crystal & space group & functional & remark & formation enthalpy [eV atom⁻¹] \\
\hline
GeNa2SSe2 & Cmc21 & r²SCAN+rVV10 & doubtful: it includes the strain energy of another functional's geometry & -0.91 \\
B2Si2U3 & I4/mmm & MACE-MPA-0 (machine-learned potential) & - & -0.04 \\